| compound | space group | case | functional | calculated band gap [eV] |
|---|---|---|---|---|
| scheelite SrWO4 | I41/a | -1.5% uniaxial strain along [110] | HSE06 hybrid DFT | 6.07 |